First-principles data

Within PBE, the (11-20) facet of alpha-GeTe in R3m, rhombohedral (film thickness 12.7 Å) is found to have a γ_surf of 0.23 J m⁻².